Calculated properties

We ran PBEsol on rhombohedral gadolinium aluminum hydride GdAlH6 (R-3m) and found that its mh* (harmonic average over directions) is 0.319 m_e and its max. atomic spin moment ms is 6.765 μ_B.
When tetragonal tellurium tetraiodide (I41/amd) is calculated with r²SCAN+D3(BJ), the mh* (harmonic average over directions) is 1.485 m_e.
We ran rVV10 on C3H6CrN2O6 (P21/m) (remark: doubtful) and found that its mh* (harmonic average over directions) is 5.105 m_e.
When monoclinic As1 Br1 Te1 (C2/m) is calculated with LAK, the mh* (harmonic average over directions) is 0.701 m_e.
When tetragonal Ba1 F1 Na1 Te1 (P4/nmm) is calculated with LMBJ (remark: doubtful), the mh* (harmonic average over directions) is 1.047 m_e.
When rhombohedral ordered MgSe0.8Te0.2 (R3m) is calculated with PBEsol, the mh* (harmonic average over directions) is 0.488 m_e.
We ran r²SCAN+D3(BJ) on rhombohedral Cl3 Si1 (R-3) (+1.5% shear strain between [1-100] and [11-20]) (remark: doubtful) and found that its mh* (harmonic average over directions) is 2.322 m_e.
When BaMgYTaO6 (F-43m) is calculated with r2SCAN, the mh* (harmonic average over directions) is 1.231 m_e.